crystal	case	functional	electron affinity [eV]
K2NiF4-type Ca2SiO4	(0 0 1) face, 11.6 Å thin film	PBEsol	0.87